{"formula": "tetragonal LaNiRhSbP", "sg": "P4/nmm, no. 129", "xc": "r2SCAN", "Drude plasma energy ħΩ_p [eV]": 3.10, "RMS Fermi velocity [×10⁵ m/s]": 4.06, "interconnect figure of merit ρλ [×10⁻¹⁶ Ω m²]": 22.7, "min. plasma freq. [eV]": 2.96, "largest principal plasma frequency [eV]": 3.16, "product of bulk resistivity and mean free path (ρ0λ) along the optimal axis [×10⁻¹⁶ Ω m²]": 21.2}